First-principles data

B2GP-PLYP-D3(BJ)//ωB97X-D3(BJ) run on gaseous MoClBr3, name: tribromochloromolybdenum (remark: the singlet is spin-contaminated, so the true gap is probably about twice this) finished: singlet–triplet splitting ΔEST (singlet minus triplet, no ZPE) = 0.34 eV